Computed values

ZnCo7B16O32 [#5] / r2SCAN+U / formation energy: -2.28 eV/atom
ErCuAs2 [#129] / r2SCAN+rVV10 / formation energy: -0.95 eV/atom
K4CoMo3O12 [P-1] / r2SCAN+U / formation energy: -2.08 eV/atom
ordered Sn0.5Ge0.5Te [#160], without spin polarization / DFT (r2SCAN) / formation energy: -0.13 eV/atom
KNaZnP2O7 [#14] / DFT (r2SCAN) / formation energy: -2.37 eV/atom
CeZn5 [P6/mmm] / r2SCAN+rVV10 / formation energy: -0.30 eV/atom
Zr3CdO [#63] / DFT (r2SCAN) / formation energy: -1.22 eV/atom
W2As3 [#12] / DFT (r2SCAN) / formation energy: -0.10 eV/atom
Zn2GeO4 [#62] / r2SCAN+rVV10 / formation energy: -1.75 eV/atom
Ho3ZnN [#62] / DFT (r2SCAN) / formation energy: -1.01 eV/atom
Tl2Ni3S4 [#69] / DFT (r2SCAN) / formation energy: -0.48 eV/atom
CaYIr4 [F-43m] / r2SCAN+rVV10 / formation energy: -0.69 eV/atom
NiVO4 [#15] / DFT (r2SCAN) / formation energy: -1.86 eV/atom
Co3Pd5 [#123] / DFT (r2SCAN) / formation energy: 0.00 eV/atom
Sc2AgGe2 [#127] / DFT (r2SCAN) / formation energy: -0.68 eV/atom
Fe4Al3Si [#123] / DFT (r2SCAN) / formation energy: -0.23 eV/atom
Rh2BiSb [#187] / r2SCAN+rVV10 / formation energy: -0.35 eV/atom
In4GeSb4 [I4/m] / r2SCAN+rVV10 / formation energy: 0.15 eV/atom
Ni3Se8 [#148] / DFT (PBEsol) / formation energy: -0.24 eV/atom
Ca16BiAl23O52 [#82] / DFT (r2SCAN) / formation energy: -3.21 eV/atom
CsIn5S8 [#12] / DFT (r2SCAN) / formation energy: -0.90 eV/atom
Zr32BN40 [#8], without spin polarization / DFT (r2SCAN) / formation energy: -1.80 eV/atom
ScAs [#194], without spin polarization / DFT (r2SCAN) / formation energy: -1.51 eV/atom; vs measured: ScAs (Fm-3m): formation enthalpy = -268 kJ/mol, or -1.39 eV/atom (298 K)
B2 ScMg [Pm-3m] / DFT (r2SCAN) / formation energy: -0.04 eV/atom